Mg6Sn2O (P-3m1) by r2SCAN meta-GGA => elastic stiffness coefficient c33 99.32 GPa, elastic stiffness coefficient c44 21.28 GPa, maximum zone-centre phonon frequency ω_max of the modelled cell 345.9 cm-1, Poisson's ratio (Hill) 0.298, polycrystalline P-wave velocity 5.024 km s⁻¹, isotropic aggregate VS 2.696 km s⁻¹
La2Zn3Al6 (P-62m) by DFT (PBEsol) => elastic stiffness coefficient c33 152.8 GPa, elastic stiffness coefficient c44 57.84 GPa, Poisson's ratio (Hill) 0.188, polycrystalline P-wave velocity 5.758 km s⁻¹, isotropic aggregate VS 3.570 km s⁻¹, Debye temperature (elastic) 433.6 K
RbMgRhCl6 (P312) by DFT (PBEsol) => elastic stiffness coefficient c33 23.54 GPa, elastic stiffness coefficient c44 7.09 GPa, Poisson's ratio (Hill) 0.304, polycrystalline P-wave velocity 3.351 km s⁻¹, isotropic aggregate VS 1.779 km s⁻¹, Debye temperature (elastic) 195.8 K
V7Sn (I4/mmm) by DFT (PBEsol) => elastic stiffness coefficient c33 267.4 GPa, elastic stiffness coefficient c44 49.40 GPa, Poisson's ratio (Hill) 0.358, polycrystalline P-wave velocity 6.064 km s⁻¹, isotropic aggregate VS 2.850 km s⁻¹, Debye temperature (elastic) 397.2 K
Hf4Se (I-42d) by DFT (PBEsol) => elastic stiffness coefficient c33 225.0 GPa, elastic stiffness coefficient c44 43.19 GPa, Poisson's ratio (Hill) 0.311, polycrystalline P-wave velocity 3.906 km s⁻¹, isotropic aggregate VS 2.047 km s⁻¹, Debye temperature (elastic) 248.6 K
CaPd12Sn3 (P4/mmm) by DFT (PBEsol) => elastic stiffness coefficient c33 203.3 GPa, elastic stiffness coefficient c44 77.82 GPa, Poisson's ratio (Hill) 0.343
VHfNbC3 (P3m1) by DFT (PBEsol) => elastic stiffness coefficient c33 545.6 GPa, elastic stiffness coefficient c44 234.3 GPa, Poisson's ratio (Hill) 0.209, polycrystalline P-wave velocity 7.843 km s⁻¹, isotropic aggregate VS 4.757 km s⁻¹, Debye temperature (elastic) 711.5 K
RbYTl2I6 (R3) by DFT (PBEsol) => elastic stiffness coefficient c33 11.50 GPa, elastic stiffness coefficient c44 4.29 GPa, maximum zone-centre phonon frequency ω_max of the modelled cell 154.5 cm-1, Poisson's ratio (Hill) 0.404, polycrystalline P-wave velocity 1.771 km s⁻¹, isotropic aggregate VS 0.711 km s⁻¹